DFT results

Compound  System  Theory  Remark  Result
dimethylaluminium chloride on Si(110) terminated by one H per top-layer Si atom  undissociated, 0.80 molecules/nm²  r²SCAN+rVV10  -  surface preparation energy (distortion to the adsorption geometry) 0.03 eV; distortion energy of the adsorbate, E_dist,ads 0.10 eV; ΔE_int of the deformed adsorbate and slab -0.63 eV; nonlocal correlation contribution to the adsorption energy (dispersion) -0.26 eV
gas-phase reaction Sr(dmae)2 → Sr(dmae) + dmae  dmae: 2-dimethylaminoethoxo  a collision-limit estimate on r²SCAN-D4//PBE0-D3(BJ)  not checked against measurements  common logarithm of an upper bound on the high-pressure-limit rate constant in s⁻¹ at 200 °C -22.4; common logarithm of an upper bound on the high-pressure-limit rate constant in s⁻¹ at 300 °C -14.9; common logarithm of an upper bound on the high-pressure-limit rate constant in s⁻¹ at 400 °C -9.6
iPrOH adsorbed on bare Co(0001)  undissociated, 1.19 molecules/nm²  r²SCAN+rVV10  -  surface preparation energy (distortion to the adsorption geometry) 0.08 eV; distortion energy of the adsorbate, E_dist,ads 0.04 eV; ΔE_int of the deformed adsorbate and slab -0.96 eV; nonlocal correlation contribution to the adsorption energy (dispersion) -0.35 eV
α-cristobalite SiO2(101) with 4.9 Si-H per nm²  etch step (*O)3SiH + HF(g) + NH3(g) → (*O)2SiHF + *OH + NH3(g) (HF breaking the Si-O back bond, with NH3 as the proton's relay), computational cell spanning 1.63 nm² in the surface plane  r²SCAN+rVV10  not checked against measurements  E(slab with both reactants co-adsorbed) − E(slab) − ΣE(isolated molecules) -0.98 eV; overall reaction energy (isolated reactants to isolated products) 0.02 eV; reaction energy ΔE at the most favourable site found (isolated reactants to isolated products) -0.42 eV; ΔE (separated reactants → adsorbed products) -0.61 eV
chlorine-on-oxygen substitutional defect in Ga2O3 (amorphous)  on a threefold-coordinated O site with Ga neighbors at 1.86, 1.86 and 1.91 Å in the pristine host  DD-PBE0  a learned potential made the glass; not checked against measurements; one site in one model; the ion has left its site, so it's more like an interstitial near a neutral vacancy; includes a lasting rearrangement of the glass  trap depth Ec − Et (+/-) 0.46 eV
gaseous HfF(NH3)  name: amminefluorohafnium  ωB97M-V without VV10//ωB97X-D3(BJ)  -  net dipole moment 6.97 D
amorphous In-Ga-Zn oxide (In:Ga:Zn = 5:1:3)  O atom (bonded to 2 Ga and 1 Zn at 1.82 to 2.05 Å), defect-free, quenched sample 2  r²SCAN  such values missed their lab check; a learned potential made the glass  ¹⁷O quadrupole coupling constant (C_Q) 5.73 MHz; EFG asymmetry parameter η 0.38
the gas-phase silylation SiHCl3 + Si2H6 → SiH3SiCl3 + SiH4  -  transition-state theory with Eckart tunneling on PW6B95-D3(BJ)//ωB97X-D3(BJ)  not checked against measurements  log10 of the bimolecular rate constant in cm³/(molecule·s) at 100 °C (high-pressure limit) -48.6; log10 of the bimolecular rate constant in cm³/(molecule·s) at 200 °C (high-pressure limit) -41.4; log10 of the bimolecular rate constant in cm³/(molecule·s) at 300 °C (high-pressure limit) -36.7; log10 of the bimolecular rate constant in cm³/(molecule·s) at 400 °C (high-pressure limit) -33.4